Within HSE06, a (100) film of FeNiPt2 (~9 Å thick, outermost Fe replaced by Co) is found to have an average DOS within approximately ±0.2 eV of the Fermi level of 0.325 states/eV per atom, a spin polarization P close to the Fermi level of -22.57 % and a max. atomic spin moment ms of 3.652 μ_B.
The (110) surface of MnMoV2 [Fm-3m, No. 225] (4.2 Å slab) was studied in optB86b-vdW, where its average DOS within approximately ±0.2 eV of the Fermi level equals 1.136 states/eV per atom.
Within HSE06, the (010) surface of Ba3Bi4Sc2 [C2/m, No. 12] (9.9 Å slab) is found to have a VBM depth below vacuum of 3.68 eV.
Within PBEsol, Al substituting for Ni (site 1 of 2) in Ni3GeS4 [I-42m] (1 in 12) is found to have an average DOS within approximately ±0.4 eV of the Fermi level of 0.692 states/eV per atom.
The (110) surface of AuFePd2 [P4/mmm, No. 123] (3.9 Å slab) was studied in r2SCAN, where its average DOS within approximately ±0.2 eV of the Fermi level equals 0.516 states/eV per atom, its spin polarization P close to the Fermi level equals -50.56 % and its max. atomic spin moment ms equals 3.606 μ_B.
Within PBEsol+DMFT, CrNi6Rh [P-6m2, No. 187] is found to have a largest lasting magnetic moment of any d shell in the paramagnetic regime of 2.764 μ_B and a maximum equal-time d-shell moment of 3.256 μ_B.
Within OFR2, Cr8N [P42/mnm] (remark: doubtful: it includes the strain energy of another functional's geometry) is found to have a formation enthalpy of -0.05 eV atom⁻¹.
The (10-10) surface of Cu3Sr [P6_3/mmc, No. 194] (10.8 Å slab) was studied in r2SCAN, where its theoretical Eg equals 0.00 eV.